Simulation summary

Q: What does r2SCAN+SOC give for the (11-20) Y5P4Sb surface (R-3m) (8.0 Å thick film)?
A: The E_vac − EF is 3.78 eV.

Task: estimate the rigid-ion Morse (force field) result for SrZn4O5 (C2/m).
Answer: atomic volume 11.0 Å³/atom

Task: estimate the DFT (PBEsol) result for Cs2NaLiTeSe (I212121).
Answer: atomic volume 33.8 Å³/atom

Task: estimate the hybrid DFT (HSE06) result for the (11-20) In5As2Sb3 surface (R-3m) (6.1 Å thick film) (remark: doubtful: it includes the strain energy of another functional's geometry).
Answer: E_surf 0.42 J/m2

Q: What does DFT (r2SCAN) give for the (111) surface of Sr2Rh (Fm-3m) (8.3 Å film)?
A: The average nearest-neighbor distance ⟨dNN⟩ is 3.159 Å, the film thickness (nucleus to nucleus) is 6.596 Å and the shortest interatomic distance is 3.136 Å.

Task: estimate the r2SCAN+rVV10 result for Ni_Li (next to 3 Bi) in Li2Ba2SbBi (P-6m2) (substitution level 1/8) (remark: doubtful: the run may have ended in a false, metastable or unconverged electronic or spin state).
Answer: net spin magnetisation per cell 0.901 μ_B and largest single-site spin moment (m_max) 0.653 μ_B

Task: estimate the SevenNet-l3i5 (machine-learned potential) result for SrCaRuCuO6 (R3).
Answer: atomic volume 12.2 Å³/atom

Q: What does DFT (PBEsol) give for SrSiV2O8 (P-3) (remark: without LO-TO splitting)?
A: The highest-frequency Γ mode without LO–TO splitting is 1013 cm^-1.